First-principles data

crystal; case; functional; remark; electric quadrupole coupling constant C_Q of the O-17 nucleus [MHz]
amorphous indium gallium zinc oxide with an atomic ratio of In:Ga:Zn = 1:4:1; "O atom (bonded to 1 In, 1 Ga and 1 Zn; 2.42 Å from the defect) at interstitial H (charge +1; as a hydroxyl; nearest metals Ga at 2.3 Å, In at 2.8 Å, Ga at 3.0 Å, Zn at 3.1 Å and Ga at 3.2 Å)"; HSE06 on r²SCAN geometries; "such values missed their lab check; a learned potential made the glass; includes a lasting rearrangement of the glass"; 3.59